DFT results

compound, space group, theory, n⊥c (λ = 589 nm), nc(589 nm)
bismuth tellurium iodide (BiTeI), No. 186, r2SCAN+rVV10 shifted to the HSE06 gap, 4.60, 3.88